Calculated properties

HSE06 ΔSCF on r2SCAN+rVV10 geometries gives an O atom (in ClMoO2; bonded to Mo, and to Zr of the surface; O-Mo 1.78 Å, O-surface Zr 2.14 Å) of reacted MoO2Cl2 (split into ClMoO2 (on O and Zr) and Cl (on Zr)) on bare, unpassivated (001) surface of the monoclinic polymorph of ZrO2 (coverage 0.93 per nm²) (remark: its lab check passed, but had no case like this; the surface is metastable, as it has a lower form; other products may be lower) a core-level O 1s binding energy (from the vacuum level of the adsorbate-free surface, calibrated to one measured line) of 536.79 eV and a core-level O 1s binding-energy shift (relative to the substrate's own line) of 1.11 eV.